Crystal  Case  Functional  Remark  d(F–H) in the adsorbate [Å]
HF adsorbed on Si-terminated tetragonal MoSi2(112) precovered with 16.9 F per nm²  1.24 nm² cell  rev-vdW-DF2  the surface itself rearranges; the layer has a lower arrangement that the search missed; may include a further rebuilding of the surface  0.94